Simulation summary

interstitial C near the interface between nitrided SiO₂ and the (11-20) face of 4H-SiC, a-SiO₂, 0.1 Å from interface 2, neighbours 1 H + 1 N + 1 Si at q = +2, 1 O + 2 Si at q = -2; r2SCAN (remark: one site in one model; one charge is only metastable; the defect moves or rebonds away from this site; the same calculation in HSE06 missed its lab check); thermodynamic charge-state transition energy (+2/+1) measured from the valence band top of 4H-SiC: -0.24 eV; thermodynamic charge-state transition energy (+1/0) measured from the valence band top of 4H-SiC: -0.08 eV